DFT results

wurtzite AlN with O on 6.25% of the anion sites and compensating vacancies on 2.08% of the cation sites, (0001) film at +3% biaxial strain, Al47N45O3 cell
functional: PBEsol
remark: not checked against measurements
open-circuit longitudinal sound velocity along the c axis: 9.81 km/s

BuNH2 adsorbed on Si(100)-(2×1), with one OH and one H on each dimer, and every OH on the same side of the row, coverage 0.85 × 10¹⁴ cm⁻², molecular state
functional: HSE06-D3//r2SCAN+rVV10
remark: not checked against measurements
electronic adsorption energy ΔE_ads, exothermic negative: -0.96 eV

am-InGaZnO₄ with a surface OH concentration of 6.9 per nm², surface O atom (bonded to Zn and 2 Ga, and to In of the adsorbate; 0.5 Å below the adsorbate-free surface's top heavy atom) beside the adsorbed product of the step O-In(acac)2* + H2O → O-In(OH)(acac)* + Hacac (earlier: In(acac)3 binds at O-H and loses acac as Hacac), adsorbed at an areal density of 0.86/nm²
functional: r2SCAN ΔSCF on r2SCAN+rVV10 geometries
remark: its lab check passed, but had no case like this; one small patch, and a learned potential made the glass; the surface is metastable, as it has a lower form; the product may have lower forms
O 1s core ionization energy (relative to the vacuum level of the surface with no adsorbate, calibrated using one experimental peak): 535.54 eV
O 1s binding energy shift relative to the substrate peak: 0.99 eV
initial-state contribution to the substrate-referenced oxygen 1s binding-energy shift: 0.60 eV
final-state component of the O 1s CLS (referenced to the substrate line): 0.39 eV

non-crystalline In-Ga oxide of metal composition In:Ga = 1:1, O atom (bonded to 2 In and 2 Ga; to 2 In and 1 Ga without the defect; 3.41 Å from the defect) at interstitial H (charge -1; as a hydroxyl; nearest metals In at 2.4 Å, In at 2.5 Å, Ga at 2.8 Å, In at 2.9 Å and In at 3.0 Å)
functional: r2SCAN
remark: such values missed their lab check; a learned potential made the glass; it may ionize in a larger cell; metals trap two of the electrons, and in HSE06 such forms are almost never as stable as charge +1; includes a lasting rearrangement of the glass
oxygen-17 quadrupolar coupling C_Q: 1.69 MHz
asymmetry η_Q of the quadrupole coupling tensor: 0.53

insertion reaction MoF₆ + SiCl₂ → Mo(SiCl₂F)F₅ in the gas phase
functional: r2SCAN-D4//ωB97X-D3(BJ)
remark: the same calculation in ωB97M-V missed its lab check on activation energies
ΔH‡ (298 K, singlet path, vs. separated reactants): 28.3 kJ mol⁻¹

non-crystalline SiCN hydrogenated to 39 at.% H (cell formula Si₃₆N₂₂C₂₈H₅₄), reaction Si-C + H2 → Si-H + H-C of one molecule with one Si-C bond, for one 1.85 Å bond taken as typical, with C (coordinated to 1 H and 3 Si, at 106°, 110° and 116° to the bond) displaced from the attacked Si (coordinated to 1 H, 1 N and 2 C)
functional: r2SCAN+rVV10
remark: not checked against measurements; the glass is a bond-switching model
pre-reactive complex energy relative to the separated reactants (free molecule and empty glass): -0.10 eV

rutile TiO2 (space group P42/mnm), W on Ti's site, charge +1, spin 1/2, about D2h symmetry, nucleus: O with 3 Ti at 1.94 to 1.97 Å, 4.62 Å from the atom with the most spin, mean of 4 alike
functional: r2SCAN on HSE06 geometries
remark: in a test radical the isotropic part was over 25% off the all-electron value
isotropic ¹⁷O HFCC: 0.03 MHz
anisotropic part b of the ¹⁷O hyperfine interaction (A∥ = a_iso + 2b): -0.42 MHz

Pca2_1 HfO₂:(Al,Gd) with 3.12% Al and 3.12% Gd on the cation sublattice and 1.56% charge-compensating V_O on the O sublattice, zero external stress, one Hf₃₀AlGdO₆₃ SQS supercell, one domain, index 1 for the long axis and 3 for the polar axis, pointing along P relative to fluorite
functional: r2SCAN+rVV10
remark: not checked against measurements
elastic tensor component C44: 88 GPa
elastic tensor component C55: 83 GPa
elastic tensor component C66: 124 GPa

unimolecular decomposition of the isolated, weakly bound CHFBr₂⁻ complex to CHFBr⁻ and atomic Br
functional: ωB97M-V//ωB97X-D3(BJ)
remark: not checked against measurements
0 K dissociation energy: 2.35 eV

OH-terminated α-cristobalite SiO₂(101) bearing 4.9 single Si–OH groups per square nanometer, C atom (in CH3Cl3Mo; bonded to 3 H and Mo) of the adsorbed product of the step O-MoCl4* + AlMe3 → O-MoMeCl3* + AlMe2Cl (earlier: MoCl5 binds at O-H and loses Cl as HCl), adsorbed at an areal density of 0.61/nm²
functional: r2SCAN+rVV10
remark: the product may have lower forms
shortest C–H bond: 1.09 Å
maximum bond distance r_max(C–H): 1.10 Å
carbon–molybdenum bond length: 2.09 Å
height above the topmost non-hydrogen atom of the adsorbate-free surface: 2.7 Å

gaseous SiH(OMe)3, name: trimethoxysilane
functional: CCSD(T)//ωB97X-D3(BJ)
remark: not checked against measurements
vertical ionization potential: 10.80 eV
IE_ad: 9.94 eV

amorphous HfO₂ film surface with an areal OH density of 6.7/nm², reaction O-[C4H12NSi]* + Hf(MeCp)2Me2 → O-Hf(MeCp)2Me* + [C4H12NSi]Me (Hf(MeCp)2Me2 = dimethylbis(methylcyclopentadienyl)hafnium) at a full inhibitor layer of bis(dimethylamino)dimethylsilane (bound by SiMe2(NMe2)2 + H* → SiC4H12N* + C2H7N; 1.7 per nm²), 1.19 nm² supercell
functional: HSE06-D3(BJ)//r2SCAN+rVV10
remark: not checked against measurements; from a constrained structure, not a true saddle; one patch of a glass that a learned potential made; other bonds change too
TS energy relative to separated reactants: 3.00 eV